Computed values

Bi2O3 [Pm] / r2SCAN / electron density of states mass: 2.0 m_e / effective density of conduction states at 300 K: 7.3e+19 per cm³ / distance to the next conduction band: 1.81 eV / hole mass: 2.1 m_e / hole density of states mass: 2.1 m_e / effective density of valence states at 300 K: 7.8e+19 per cm³
C12H6Li2O4 [P2_1/c] / r2SCAN+rVV10 / electron density of states mass: 5.8 m_e / effective density of conduction states at 300 K: 3.5e+20 per cm³ / distance to the next conduction band: 0.00 eV / hole mass: 3.5 m_e / hole density of states mass: 8.0 m_e / effective density of valence states at 300 K: 5.7e+20 per cm³
Nb2Ni3S8 [Pbam] / r2SCAN / electron density of states mass: 2.0 m_e / effective density of conduction states at 300 K: 7.1e+19 per cm³ / distance to the next conduction band: 0.00 eV / hole mass: 2.7 m_e / hole density of states mass: 4.9 m_e / effective density of valence states at 300 K: 2.8e+20 per cm³
C13H21BrMgO [P-1] / r2SCAN+rVV10 / electron density of states mass: 5.5 m_e / effective density of conduction states at 300 K: 3.2e+20 per cm³ / distance to the next conduction band: 0.01 eV / hole mass: 11 m_e / hole density of states mass: 12 m_e / effective density of valence states at 300 K: 1e+21 per cm³